First-principles data

Crystal, Space group, System, Theory, Remark, Result
MgFeF6, R-3, -, PBEsol+U, "doubtful: the average over energy may be far from the value at the Fermi level itself, and can even change the other way", N(E) within ~0.2 eV of E_F 0.626 states/eV per atom
WAl, P63/mmc, on the lattice of TaAl, HSE06, -, N(E) within ~0.2 eV of E_F 0.458 states/eV per atom; mean carrier speed at the Fermi energy 7.412 10⁵ m/s
VRe, Pm-3m, -, HSE06, -, N(E) within ~0.2 eV of E_F 0.312 states/eV per atom; mean carrier speed at the Fermi energy 4.732 10⁵ m/s
AlGeSb, P-3m1, on the lattice of GaGeSb, HSE12s+SOC, -, N(E) within ~0.2 eV of E_F 0.036 states/eV per atom
TaGeP, P4/nmm, -, revTPSS, -, N(E) within ~0.2 eV of E_F 0.239 states/eV per atom
ZrTiTe4, P2/m, +5.4% shear strain between [010] and [100], r2SCAN+D3(BJ), -, N(E) within ~0.2 eV of E_F 0.307 states/eV per atom; energy difference ΔE with respect to the unstrained lattice 4.092 meV/atom; shearing stress 0.847 GPa
In2Al2N3As, Cm, -, HSE06, -, N(E) within ~0.2 eV of E_F 0.027 states/eV per atom
zirconium ditelluride (ZrTe2), P21/m, -, PBEsol, -, N(E) within ~0.2 eV of E_F 0.163 states/eV per atom; isotropic shear modulus μ (Hill approximation) 23.22 GPa; polycrystalline Young's modulus (Hill) 60.94 GPa; ν_H 0.312; longitudinal wave velocity of the polycrystalline aggregate 3.517 km s⁻¹; transverse sound velocity v_t of the polycrystalline aggregate 1.839 km s⁻¹